Simulation summary

Zr8FeNiCo2 (space group P422) by r2SCAN => DOS within ~0.4 eV of E_F 1.050 states/eV per atom, maximum zone-centre vibrational frequency of the computational cell 246.4 cm-1, enthalpy of mixing ΔH_mix from the I422 end members Zr4FeCo and Zr4NiCo 5.120 meV atom⁻¹
Ba3PtAu2As3 (space group R32, rhombohedral) by r2SCAN => DOS within ~0.4 eV of E_F 0.233 states/eV per atom, maximum zone-centre vibrational frequency of the computational cell 199.5 cm-1, enthalpy of mixing ΔH_mix from the P-6m2 end members BaAuAs and BaPtAs -10.98 meV atom⁻¹
cubic ZrN by LDA => DOS within ~0.4 eV of E_F 0.297 states/eV per atom
Tl4SiGe3P4 (space group Cm) by r2SCAN => DOS within ~0.4 eV of E_F 0.044 states/eV per atom
Ti2Nb2VFe (space group C2/m, monoclinic) by WC => DOS within ~0.4 eV of E_F 0.987 states/eV per atom
SrNiSi3 (space group Fmm2, orthorhombic) by LDA (VWN) => DOS within ~0.4 eV of E_F 0.314 states/eV per atom
NbTi5C6 (space group P-3m1), +3% uniaxial strain along [0001], other dimensions held by HISS => DOS within ~0.4 eV of E_F 0.142 states/eV per atom, energy relative to the unstrained structure 16.79 meV atom⁻¹, uniaxial stress σ (positive in tension) 17.41 GPa
ordered V2Te0.75Se0.25 (space group I4mm, tetragonal) by r²SCAN+D3(BJ) => DOS within ~0.4 eV of E_F 0.780 states/eV per atom, maximum zone-centre vibrational frequency of the computational cell 322.1 cm-1, enthalpy of mixing ΔH_mix from the P4/nmm end members V2Se and V2Te 5.779 meV atom⁻¹
VW2MoSi8 (space group Cmmm) by PBEsol => DOS within ~0.4 eV of E_F 0.248 states/eV per atom, isotropic shear modulus μ (Hill approximation) 175.0 GPa, Young's modulus E in the Hill approximation 413.7 GPa, Poisson's ratio (Voigt–Reuss–Hill average) 0.182, longitudinal sound velocity v_l (polycrystalline) 7.601 km s⁻¹, speed of sound (shear waves, polycrystal) 4.738 km s⁻¹
ScPtNiIn (space group I-4m2, tetragonal) by r²SCAN+rVV10 => DOS within ~0.4 eV of E_F 0.552 states/eV per atom
Ga5AlN4As2 (space group P3m1, trigonal) by PBEsol => DOS within ~0.4 eV of E_F 0.132 states/eV per atom, isotropic shear modulus μ (Hill approximation) 51.22 GPa, Young's modulus E in the Hill approximation 134.4 GPa, C11 179.8 GPa, C12 76.63 GPa, C13 87.32 GPa
HfRu4VN6 (space group P3m1, trigonal) by HSE06 => DOS within ~0.4 eV of E_F 0.254 states/eV per atom